Computed values

Al(CH₃)₂* + RhF₆* -> Al(CH₃)₂F* + RhF₅* on Al/Rh-terminated RhAl (110) by RPBE//rev-vdW-DF2 (remark: only an estimate, as no saddle converged; the top lies below the separated reactants or products) -> activation energy relative to the separately adsorbed reactants -1.35 eV
the reaction MoO2(CH3)Cl* + H* → MoO2Cl* + CH4* on Mo(111) by RPBE//rev-vdW-DF2 -> activation energy relative to the separately adsorbed reactants 0.72 eV
reaction SiCH3* + H* → CH4* + Si* on Si-terminated MnP-type RhSi(011) (axes b < a < c) by rev-vdW-DF2 (remark: this method missed its lab check) -> activation energy relative to the separately adsorbed reactants 1.74 eV
surface step CH₂C* + O* → CHC* + OH* on the (111) face of nickel by r²SCAN+rVV10//rev-vdW-DF2 (remark: the same calculation in rev-vdW-DF2 missed its lab check) -> activation energy relative to the separately adsorbed reactants 1.30 eV
the reaction TaH3Cp2* + H* → TaH3(Cp)* + CpH* on Si-terminated TaSi2(10-12) by RPBE//rev-vdW-DF2 (remark: a lower path, on which other bonds change too, may exist; only an estimate, as no saddle converged; further bonds break past the saddle) -> activation energy relative to the separately adsorbed reactants 2.01 eV
surface step CH₃NCH₂* + O* → CH₃NCH* + OH* on the (110) face of tungsten by optB88-vdW//rev-vdW-DF2 (remark: the same calculation in rev-vdW-DF2 missed its lab check) -> activation energy relative to the separately adsorbed reactants 1.61 eV
reaction PtCl2(CO)2* + Si* → PtCl(CO)2* + SiCl* on Si-terminated PtSi(011) (axes b < a < c) by RPBE//rev-vdW-DF2 (remark: a pose with a barely broken bond is lower; the saddle has no imaginary mode on a rigid slab) -> activation energy relative to the separately adsorbed reactants 0.32 eV
surface reaction NH₃* + I* ⟶ NH₂* + HI* on the Ni/Si-terminated NiSi(111) slab by r²SCAN+rVV10//rev-vdW-DF2 (remark: the same calculation in rev-vdW-DF2 missed its lab check) -> activation energy relative to the separately adsorbed reactants 1.71 eV
surface reaction CuCl* + Si* = Cu* + SiCl* on the (111) facet of Cu by optB88-vdW//rev-vdW-DF2 (remark: the same calculation in rev-vdW-DF2 missed its lab check; the saddle is only one stage's, and another may be higher; a lower minimum lies just before the saddle; DFT didn't follow the whole path; the top lies below the separated reactants or products) -> activation energy relative to the separately adsorbed reactants -0.06 eV
Co(acac)2 + H → Co(acac) + H(acac) (all species adsorbed on Co(0001)), Hacac: acetylacetone (enol), acac: acetylacetonate by rev-vdW-DF2 (remark: this method missed its lab check; only an estimate, as no saddle converged) -> activation energy relative to the separately adsorbed reactants 1.63 eV
H₂* + F* → HF* + H* on the aluminum-terminated (110) surface of Al₃Ta by r²SCAN+rVV10//rev-vdW-DF2 (remark: the same calculation in rev-vdW-DF2 missed its lab check) -> activation energy relative to the separately adsorbed reactants 1.56 eV
reaction H2* + I* → HI* + H* on Si-terminated hexagonal MoSi2(10-11) by RPBE//rev-vdW-DF2 (remark: the surface itself rearranges; DFT didn't follow the whole path) -> activation energy relative to the separately adsorbed reactants 1.30 eV
surface step CCC(CH₃)CO* + O* → CCC(CH₂)CO* + OH* on the (10-15) face of ruthenium by RPBE//rev-vdW-DF2 -> activation energy relative to the separately adsorbed reactants 1.71 eV
surface step Ir(CH₂CHCH₂)₃* + O* → Ir(CH₂CHCH₂)₂(CH₂CHCH)* + OH* on the (111) face of iridium by r²SCAN+rVV10//rev-vdW-DF2 (remark: the same calculation in rev-vdW-DF2 missed its lab check) -> activation energy relative to the separately adsorbed reactants 0.86 eV
surface reaction NH₃* + Cl* ⟶ NH₂* + HCl* on the Al/Co-terminated CoAl(110) slab by rev-vdW-DF2 (remark: this method missed its lab check) -> activation energy relative to the separately adsorbed reactants 1.72 eV
the reaction Al(N(CH3)2)3* + RuF5* → Al(N(CH3)2)3F* + RuF4* on Al-terminated RuAl(100) by optB88-vdW//rev-vdW-DF2 (remark: the same calculation in rev-vdW-DF2 missed its lab check; the saddle has no imaginary mode on a rigid slab; further bonds break past the saddle) -> activation energy relative to the separately adsorbed reactants 0.07 eV
H₂* + F* → HF* + H* on an Al/Ir-terminated IrAl(110) slab by r²SCAN+rVV10//rev-vdW-DF2 (remark: the same calculation in rev-vdW-DF2 missed its lab check; only an estimate, as no saddle converged; the top lies below the separated reactants or products) -> activation energy relative to the separately adsorbed reactants -0.25 eV
the reaction NH2* + O* → NH* + OH* on Co/Si-terminated CoSi2(110) by RPBE//rev-vdW-DF2 -> activation energy relative to the separately adsorbed reactants 0.77 eV
surface reaction between Al(CH₃)₃* and RhCl(CO)₂* giving Al(CH₃)₃Cl* and Rh(CO)₂* on rhodium (111) by rev-vdW-DF2 (remark: this method missed its lab check; only an estimate, as no saddle converged; the top lies below the separated reactants or products) -> activation energy relative to the separately adsorbed reactants 0.87 eV
elementary step MoO(OH)Br₂(ads) + H(ads) → MoOBr₂(ads) + H₂O(ads) on the Si-terminated (110) surface of Mo₃Si by r²SCAN+rVV10//rev-vdW-DF2 (remark: the same calculation in rev-vdW-DF2 missed its lab check) -> activation energy relative to the separately adsorbed reactants 1.66 eV
surface reaction MoO(NH)Cl₃(ads) + H(ads) → MoO(NH)Cl₂(ads) + HCl(ads) on Mo/N-terminated β-Mo₂N(001) by r²SCAN+rVV10//rev-vdW-DF2 (remark: the same calculation in rev-vdW-DF2 missed its lab check; a much lower path may exist; only an estimate, as no saddle converged) -> activation energy relative to the separately adsorbed reactants 1.88 eV
the reaction Co(CH2CHCH2)* + H* → Co* + CH3CHCH2* on Co/Si-terminated CoSi(100) by rev-vdW-DF2 (remark: this method missed its lab check; the saddle is only one stage's, and another may be higher; DFT didn't follow the whole path; the saddle is mainly another motion than the bond's breaking) -> activation energy relative to the separately adsorbed reactants 0.92 eV
the reaction Ta(N(CH3)2)2(NH2)* + H* → Ta(N(CH3)2)(NH2)* + HN(CH3)2* on N-terminated ε-TaN(10-11) by optB88-vdW//rev-vdW-DF2 (remark: the same calculation in rev-vdW-DF2 missed its lab check; the saddle is only one stage's, and another may be higher; DFT didn't follow the whole path) -> activation energy relative to the separately adsorbed reactants 2.39 eV
the reaction Nb(CH3)3Cl2* + Si* → Nb(CH3)3Cl* + SiCl* on Si-terminated NbSi2(10-12) by rev-vdW-DF2 (remark: this method missed its lab check; the saddle has no imaginary mode on a rigid slab) -> activation energy relative to the separately adsorbed reactants 0.50 eV